Calculated properties

crystal, space group, method, monolayer ionization potential [eV], vacuum-level shift from one side of a freestanding layer to the other [eV], theoretical band gap increase from bulk to freestanding monolayer [eV], 2D magnetization M2D of a freestanding layer [μB per nm²], exfoliation energy per unit area [meV/Å²]
Co2Se2BrCl, "Pmm2, No. 25", r2SCAN+rVV10, 6.27, 0.42, 0.00, 0.4, 18.1
ZnMnNCl, P3m1, r2SCAN+rVV10, 3.11, 0.11, 0.00, 0.1, 14.9
3R-tantalum carbosulfide, "R-3m, No. 166", r2SCAN+rVV10, 5.58, 0.00, 0.00, 0, 24.6
LaBa2Li2N3, "P3m1, No. 156", r²SCAN, 1.95, 0.16, 0.00, 0, 13.1